Computed values

Formula  Case  Method  Remark  Result
a-SiO<sub>2</sub> (4.1 OH/nm²)  etch step (*O)3SiF + H2O(g) + H2O(g) → (*O)2SiF(OH) + *OH + H2O(g) (H2O breaking the Si-O back bond, with a second H2O as the proton's relay), at the Si that starts bonded to F at 1.58, O at 1.60, O at 1.61 and O at 1.63 Å, whose 1.61 Å bond breaks, 1.45 nm² cell  transition-state theory on HSE06-D3(BJ)//r2SCAN+rVV10 with a CCSD(T) cluster correction  r2SCAN+rVV10 missed its lab check on barriers; a higher saddle may lie on the way; one patch of a glass that a learned potential made; one site of one small amorphous model; other bonds change too; the reference surface relaxed to a lower form; the surface is metastable, as it has a lower form  log10 of the forward rate constant (s⁻¹) at 25 °C, starting from the adsorbed reactant -7.7; log10 of the forward rate constant (s⁻¹) at 250 °C, starting from the adsorbed reactant -0.4; log10 of the forward rate constant (s⁻¹) at 600 °C, starting from the adsorbed reactant 3.4
otherwise H-covered Si(001)-2×1  reaction SiH2Cl* + H* → SiH2* + HCl(g) (elimination from an adsorbed fragment; the group's Cl leaves with the other site's H, and its Si atom bonds to that site) at neighbouring atoms of two dimers in one row (Si-SiH2Cl and Si-H), 2.36 nm² cell  transition-state theory on ωB97M-V//r2SCAN+rVV10  not checked against measurements  log₁₀ of the first-order rate constant for crossing the barrier from the start of the path, in s⁻¹, at 400 °C -10.2; log₁₀ of the first-order rate constant for crossing the barrier from the start of the path, in s⁻¹, at 600 °C -4.8; log₁₀ of the first-order rate constant for crossing the barrier from the start of the path, in s⁻¹, at 800 °C -1.4; log₁₀ of the first-order rate constant for crossing the barrier from the start of the path, in s⁻¹, at 1000 °C 1.0
clean Si(001)-(2×1) surface  reaction GeH4(g) → GeH3* + H* (dissociative adsorption) at the two atoms of one dimer (bare Ge and bare Ge), 2.36 nm² cell  transition-state theory on HSE06-D3(BJ)//r2SCAN+rVV10  r2SCAN+rVV10 missed its lab check on barriers  base-10 logarithm of the rate constant (s⁻¹) at 800 °C, with the adsorbed state as the initial state 9.3; base-10 logarithm of the rate constant (s⁻¹) at 1000 °C, with the adsorbed state as the initial state 9.8
β-Si<sub>3</sub>N<sub>4</sub>(0001) bearing 6.0 NH<sub>2</sub> groups and 6.0 NH groups per nm²  reaction N-WCl4* + NH3 → N-WCl3(NH2)* + HCl (co-reactant's ligand exchange; following N-H* + WCl5 → N-WCl4* + HCl; the grafted W is bonded to one N of the surface; one surface proton has also moved), 1.50 nm² cell  transition-state theory on RPBE//r2SCAN+rVV10  r2SCAN+rVV10 missed its lab check on barriers; the products lie above the transition state  base-10 logarithm of the rate constant (s⁻¹) at 300 °C, with the adsorbed state as the initial state 3.6; base-10 logarithm of the rate constant (s⁻¹) at 400 °C, with the adsorbed state as the initial state 4.8